[Pt(OH)5(H2O)]⁻ in aqueous solution, octahedral, S = 0; ωB97M-V/SMD//B3LYP-D4 with no outer waters; lowest Wiberg bond order from Pt to hydroxide: 0.45; highest Wiberg bond order from Pt to hydroxide: 0.60; Wiberg bond order from Pt to water: 0.27